DFT results

LiCuNpS3 (Cmcm) / r2SCAN meta-GGA / electron DOS mass m_de 11 m_0 / 300 K effective density of conduction-band states N_C 9.2e+20 cm⁻³ / spacing of the two lowest conduction bands in the spin channel of the CBM 0.01 eV / hole effective mass 4.8 m_0 / hole DOS mass m_dh 6.7 m_0 / hole effective density of states (Nv) at 300 K 4.4e+20 cm⁻³
BaCu6P2 (P4/mmm) / r2SCAN meta-GGA / real part of the relative permittivity at 633 nm 1.1 / dielectric loss factor ε″ at 633 nm wavelength 14
HoRe2 (P6_3/mmc) / r2SCAN meta-GGA / density of states at the Fermi level 0.71 per eV per atom
Ce6PuMg2 (C2/m) / r2SCAN meta-GGA / local magnetic moment on Pu -0.13 μB / local magnetic moment on Mg 0.04 μB
C40H26K2O8 (C2/c) / r2SCAN+rVV10 / energy above hull (E_hull) 146 meV per atom / E_coh per atom 5.47 eV/atom / theoretical density 1.68 g cm⁻³
Ni6GaAl2 (P-3m1) / r2SCAN meta-GGA / ω_p 4.55 eV / RMS Fermi velocity 3.74 ×10⁵ m/s / ρ_0λ product 9.80 ×10⁻¹⁶ Ω m² / smallest principal plasma frequency 4.38 eV / max. plasma freq. 4.63 eV / resistivity scaling figure of merit ρλ for the best axis 9.05 ×10⁻¹⁶ Ω m²
Zr4AuGa (P4/mcc) / r2SCAN meta-GGA / unsigned quadrupole coupling constant (QCC) of Ga 30.2 MHz / highest zero-field quadrupole resonance frequency of the Ga nuclei 15.1 MHz
MgHfTi (P4/nmm) / r2SCAN meta-GGA / logarithmic derivative of the magnetic moment with respect to volume 10.4 / bulk modulus (K) 67.3 GPa
Y6FeBr10 (P-1) / r2SCAN+rVV10 / mean Bader effective charge Q_B of Y 1.71 e / mean Bader effective charge Q_B of Fe -2.64 e / mean Bader effective charge Q_B of Br -0.76 e
V10Fe (C2/m) / r2SCAN meta-GGA / n(V 3d) per atom summed over filled states 4.0 / centroid of the occupied V 3d PDOS (E_F = 0) -1.46 eV / n(Fe 3d) per atom summed over filled states 6.8 / centroid of the occupied Fe 3d PDOS (E_F = 0) -2.23 eV
Th2Ni4ZnSi3 (P-4m2) / r2SCAN meta-GGA / unsigned quadrupole coupling constant (QCC) of Zn 5.38 MHz / highest zero-field quadrupole resonance frequency of the Zn nuclei 1.61 MHz
LaGaSe2 (P2_1/m) / HSE06 hybrid DFT / theoretical electronic band gap 0.40 eV
AsP3O9 (Cc) / r2SCAN meta-GGA / n(O 2p) per atom summed over filled states 4.9 / occupied O 2p band centre relative to the VBM -3.76 eV
LaIrPdAs2 (P4/nmm) / r2SCAN meta-GGA / La-5d N(E_F) per eV per La atom 0.36 / La-4f N(E_F) per eV per La atom 0.093 / Ir-5d N(E_F) per eV per Ir atom 0.35 / Pd-4d N(E_F) per eV per Pd atom 0.32 / As-4s N(E_F) per eV per As atom 0.043 / As-4p N(E_F) per eV per As atom 0.28
CaB4S7 (Pmn2_1) / r2SCAN meta-GGA / enthalpy of formation -0.78 eV/atom
Sc2PdCuGa4 (Amm2) / r2SCAN meta-GGA / density of states at the Fermi level 0.29 per eV per atom